| formula | symmetry | method | result |
|---|---|---|---|
| trigonal HfNb₂N₃ | P3̄m1 | DFT (PBEsol) | DOS near E_F (about ±0.2 eV) 0.423 states/eV per atom |
| Ge3N4 | I-43d | DFT-LDA | lowest ω_opt(Γ) (< 0 if imaginary) 154.6 1/cm |
| Ga4AlNAs4 | R3m | GFN1-xTB (tight binding) | lowest ω_opt(Γ) (< 0 if imaginary) 32.96 1/cm |
| orthorhombic Ta₃CN₂ | Imm2 | PW91 | DOS near E_F (about ±0.4 eV) 0.233 states/eV per atom |